Computed values

- HfTaNb₅N₇ [Cm]: PBEsol mean distance from the Hf site to its 6 nearest neighbours 2.193 Å
- HfNb2N3 [C2/m]: r2SCAN mean distance from the Hf site to its 6 nearest neighbours 2.200 Å
- HfSi₃O₈ [C2/m]: PBEsol mean distance from the Hf site to its 6 nearest neighbours 2.044 Å
- HfSSe [Cm]: rVV10 mean distance from the Hf site to its 6 nearest neighbours 2.637 Å
- Pb₃HfTi₂O₉ [Pm]: PBEsol mean distance from the Hf site to its 6 nearest neighbours 2.070 Å
- HfSiO4 [P21/c]: r2SCAN mean distance from the Hf site to its 6 nearest neighbours 2.061 Å
- TiHfNbN₃ [P3m1]: r2SCAN (remark: doubtful) mean distance from the Hf site to its 6 nearest neighbours 2.207 Å
- Sr2HfSnO6 [I4/m]: PBEsol (remark: doubtful) mean distance from the Hf site to its 6 nearest neighbours 2.067 Å
- CdHfSi₂O₇ [C2]: PBE mean distance from the Hf site to its 6 nearest neighbours 2.089 Å
- Hf₃SiSe₈ [C2/m]: PBEsol mean distance from the Hf site to its 6 nearest neighbours 2.636 Å
- Hf3SiO8 [C2/m]: PBE mean distance from the Hf site to its 6 nearest neighbours 2.088 Å
- HfGeO₄ [Cmmm]: PBE (remark: doubtful) mean distance from the Hf site to its 6 nearest neighbours 2.074 Å